DFT results

layered hexagonal (held flat) Al0.75Sc0.25N with O on 6.25% of anion sites and compensating vacancies on 2.08% of cation sites, clamped to the wurtzite phase's (0001) plane at -3% biaxial strain, one quasi-random Al35Sc12N45O3 cell by r2SCAN+rVV10 -> effective number of nearest neighbors of Al 3.1, mean Al bond length 1.772 Å, effective number of nearest neighbors of Sc 4.0, mean Sc bond length 1.986 Å, effective number of nearest neighbors of N 3.1, mean N bond length 1.808 Å
layered hexagonal (held flat) Al0.75Sc0.25N with Ca on 8.33% of the cation sites and Hf on 8.33% of the cation sites, stress-free, one quasi-random Al28Sc12Hf4Ca4N48 cell by r2SCAN+rVV10 -> effective number of nearest neighbors of Al 4.4, mean Al bond length 1.981 Å, effective number of nearest neighbors of Hf 4.8, mean Hf bond length 2.095 Å, effective number of nearest neighbors of Sc 4.8, mean Sc bond length 2.124 Å
Ga/La co-doped rocksalt AlN with 4.17% Ga and 4.17% La on the cation sites, stress-free, one quasi-random Al44Ga2La2N48 cell by r2SCAN+rVV10 -> effective number of nearest neighbors of Al 5.7, mean Al bond length 2.032 Å, effective number of nearest neighbors of La 6.0, mean La bond length 2.313 Å, effective number of nearest neighbors of Ga 6.0, mean Ga bond length 2.095 Å
cubic zinc-blende AlN with 4.17% of the cations substituted by Sr and 4.17% by Si, stress-free, one quasi-random Al44Sr2Si2N48 cell by r2SCAN+rVV10 -> effective number of nearest neighbors of Al 4.0, mean Al bond length 1.896 Å, effective number of nearest neighbors of Si 4.0, mean Si bond length 1.780 Å, effective number of nearest neighbors of Sr 4.0, mean Sr bond length 2.308 Å
monoclinic Al:ZrO2 (space group P21/c) with 6.25% Al on the cation sublattice, 1.56% compensating vacancies on the O sublattice and sequential dopant filling of adjacent cation layers perpendicular to the polar phase's c axis, stress-free, Zr30Al2O63 cell by r2SCAN+rVV10 -> effective number of nearest neighbors of Al 4.3, mean Al bond length 1.879 Å, effective number of nearest neighbors of Zr 6.6, mean Zr bond length 2.134 Å, effective number of nearest neighbors of O 3.3, mean O bond length 2.118 Å
Sr/Zr co-substituted AlN in the layered hexagonal phase, kept flat, with cation-site fractions of 12.5% and 12.5%, respectively, stress-free, one quasi-random Al36Sr6Zr6N48 cell by r2SCAN+rVV10 -> effective number of nearest neighbors of Al 4.4, mean Al bond length 1.970 Å, effective number of nearest neighbors of Zr 4.6, mean Zr bond length 2.114 Å, effective number of nearest neighbors of Sr 4.8, mean Sr bond length 2.408 Å
cubic zinc-blende AlN with 4.17% of the cations substituted by B and 4.17% by La, stress-free, one quasi-random Al44B2La2N48 cell by r2SCAN+rVV10 -> effective number of nearest neighbors of Al 4.0, mean Al bond length 1.895 Å, effective number of nearest neighbors of La 4.0, mean La bond length 2.285 Å, effective number of nearest neighbors of B 3.8, mean B bond length 1.675 Å
Mg/Hf co-substituted AlN in the layered hexagonal phase, kept flat, with cation-site fractions of 8.33% and 8.33%, respectively, clamped to the wurtzite phase's (0001) plane at +2% biaxial strain, one quasi-random Al40Mg4Hf4N48 cell by r2SCAN+rVV10 -> effective number of nearest neighbors of Al 3.9, mean Al bond length 1.885 Å, effective number of nearest neighbors of Mg 4.5, mean Mg bond length 2.030 Å, effective number of nearest neighbors of Hf 4.5, mean Hf bond length 2.038 Å